First-principles data

Task: estimate the r2SCAN result for an In atom (bonded to 6 O; 3.85 Å from the defect) at an O vacancy (charge 0; the missing O was bonded to 4 In; nearest metals In at 1.9 Å, In at 2.2 Å, In at 2.3 Å, In at 2.7 Å and In at 3.9 Å) in a-InGaZnO (In:Ga:Zn = 4:1:1) (remark: such values missed their lab check, which had only other elements; a learned potential made the glass).
Answer: ¹¹⁵In NMR quadrupolar coupling parameter C_Q -198 MHz and quadrupolar asymmetry parameter η_Q 0.69

Q: What does r2SCAN give for an In atom (with a share of the trapped electrons; neighbours O at 2.15, 2.16, 2.21, 2.29 and 2.50 Å; nearest metal In at 3.01 Å; 2.0 Å from the defect) at an O vacancy (charge 0; the missing O was bonded to 3 In and 1 Ga; nearest metals In at 2.0 Å, In at 2.1 Å, In at 2.1 Å, Ga at 2.3 Å and Ga at 4.0 Å) in amorphous In-Ga oxide (In:Ga = 2:1) (remark: such values missed their lab check, which had only other elements; a learned potential made the glass; it may ionize in a larger cell)?
A: The ¹¹⁵In NMR quadrupolar coupling parameter C_Q is -160 MHz and the quadrupolar asymmetry parameter η_Q is 0.47.

Q: What does HSE06 on r2SCAN geometries give for an In atom (bonded to 5 O and 1 H; to 5 O without the defect; 1.94 Å from the defect) at interstitial H (charge -1; as H on metal; nearest metals In at 1.9 Å, In at 1.9 Å, In at 2.3 Å, In at 3.0 Å and Zn at 3.6 Å) in amorphous ternary oxide containing indium and zinc in a mole ratio of 5 to 1 (remark: such values missed their lab check, which had only other elements; a learned potential made the glass; usually not the lowest form at this charge; the sign means little, as η is near 1)?
A: The ¹¹⁵In NMR quadrupolar coupling parameter C_Q is -201 MHz.

Task: estimate the HSE06 on r2SCAN geometries result for an In atom (bonded to 5 O at 2.09 to 2.28 Å) in amorphous In2O3 (defect-free, melt-quenched sample 7) (remark: such values missed their lab check, which had only other elements; a learned potential made the glass).
Answer: ¹¹⁵In NMR quadrupolar coupling parameter C_Q 392 MHz

Task: estimate the r2SCAN result for an In atom (bonded to 5 O and 1 H; to 6 O without the defect; 1.98 Å from the defect) at interstitial H (charge -1; as H on metal; nearest metals Zn at 2.0 Å, In at 2.0 Å, Zn at 2.0 Å, Zn at 2.3 Å and Zn at 3.1 Å) in amorphous ternary oxide containing indium and zinc in a mole ratio of 2 to 1 (remark: such values missed their lab check, which had only other elements; a learned potential made the glass; it may ionize in a larger cell; usually not the lowest form at this charge).
Answer: ¹¹⁵In NMR quadrupolar coupling parameter C_Q -154 MHz and quadrupolar asymmetry parameter η_Q 0.81

Task: estimate the LAK on r2SCAN geometries result for an In atom (with a share of the trapped electrons; neighbours O at 2.15, 2.17, 2.18 and 2.23 Å; nearest metal In at 2.96 Å; 3.28 Å from the defect) at interstitial H (charge -1; as a hydroxyl; nearest metals Ga at 2.4 Å, In at 2.5 Å, In at 2.6 Å, Ga at 3.1 Å and In at 3.2 Å) in amorphous In-Ga oxide (In:Ga = 1:1) (remark: such values missed their lab check, which had only other elements; a learned potential made the glass; metals trap two of the electrons, and in HSE06 such forms are almost never as stable as charge +1; includes a lasting rearrangement of the glass).
Answer: ¹¹⁵In NMR quadrupolar coupling parameter C_Q 187 MHz and quadrupolar asymmetry parameter η_Q 0.33

Task: estimate the r2SCAN result for an In atom (bonded to 6 O at 2.09 to 2.36 Å) (the lower in coupling of 2 such) in a-InGaZnO (In:Ga:Zn = 3:2:1) (defect-free, melt-quenched sample 5) (remark: such values missed their lab check, which had only other elements; a learned potential made the glass).
Answer: ¹¹⁵In NMR quadrupolar coupling parameter C_Q -248 MHz and quadrupolar asymmetry parameter η_Q 0.19

Q: What does HSE06 on r2SCAN geometries give for an In atom (bonded to 6 O; 3.92 Å from the defect) at an O vacancy holding one H (charge +1; as H on metal; the missing O was bonded to 4 Zn; nearest metals Zn at 1.9 Å, Zn at 1.9 Å, Zn at 1.9 Å, Zn at 2.2 Å and Ga at 3.4 Å) in a-InGaZnO (In:Ga:Zn = 5:1:6) (remark: such values missed their lab check, which had only other elements; a learned potential made the glass; the sign means little, as η is near 1)?
A: The ¹¹⁵In NMR quadrupolar coupling parameter C_Q is -146 MHz.

Q: What does LAK on r2SCAN geometries give for an In atom (bonded to 5 O; 3.18 Å from the defect) at an O vacancy holding one H (charge -1; as H on metal; the missing O was bonded to 4 In; nearest metals In at 1.7 Å, In at 1.9 Å, In at 2.6 Å, In at 2.6 Å and In at 4.0 Å) in amorphous In-Ga-Zn oxide (In:Ga:Zn = 10:1:1) (remark: such values missed their lab check, which had only other elements; a learned potential made the glass; it may ionize in a larger cell; metals trap two of the electrons, and in HSE06 such forms are almost never as stable as charge +1)?
A: The ¹¹⁵In NMR quadrupolar coupling parameter C_Q is -152 MHz.

Task: estimate the HSE06 on r2SCAN geometries result for an In atom (bonded to 5 O; 2.87 Å from the defect) at an O vacancy holding two H (charge 0; as two H on metals; the missing O was bonded to 2 In, 1 Ga and 1 Zn; nearest metals Zn at 2.1 Å, Ga at 2.1 Å, In at 2.2 Å, In at 2.3 Å and In at 3.4 Å) in a-InGaZnO (In:Ga:Zn = 5:1:3) (remark: such values missed their lab check, which had only other elements; a learned potential made the glass; the sign means little, as η is near 1).
Answer: ¹¹⁵In NMR quadrupolar coupling parameter C_Q -235 MHz

Task: estimate the HSE06 on r2SCAN geometries result for an In atom (bonded to 5 O; 3.52 Å from the defect) at interstitial H (charge -1; as a hydroxyl; nearest metals Ga at 2.5 Å, In at 2.6 Å, In at 2.6 Å, Ga at 2.6 Å and In at 3.1 Å) in a-InGaZnO (In:Ga:Zn = 3:1:1) (remark: such values missed their lab check, which had only other elements; a learned potential made the glass; metals trap two of the electrons, and in HSE06 such forms are almost never as stable as charge +1).
Answer: ¹¹⁵In NMR quadrupolar coupling parameter C_Q 249 MHz

Q: What does r2SCAN give for an In atom (bonded to 6 O at 2.10 to 2.36 Å) (the 3rd highest in coupling of 3 such) in amorphous ternary oxide containing indium and gallium in a mole ratio of 3 to 1 (defect-free, melt-quenched sample 8) (remark: such values missed their lab check, which had only other elements; a learned potential made the glass)?
A: The ¹¹⁵In NMR quadrupolar coupling parameter C_Q is -190 MHz and the quadrupolar asymmetry parameter η_Q is 0.57.